We ran r²SCAN+rVV10 on Cs2AgSbI6 [I4/m] and found that its theoretical density is 4.98 g/cc, its energy relative to competing phases is 12 meV per atom and its E_coh per atom is 2.57 eV per atom.